First-principles data

At the DFT-HSE06 level, Rb2CuAuBr6 (C2/m, No. 12) shows a calculated bandgap of 1.59 eV. At the r²SCAN+rVV10 level, NiCN2 (R-3m) shows a largest atomic magnetic moment of 1.49 Bohr magnetons, a magnetisation μ0M of 0.00 T and an energy of the lowest non-ferromagnetic order relative to the ferromagnetic state of -122 meV per magnetic atom.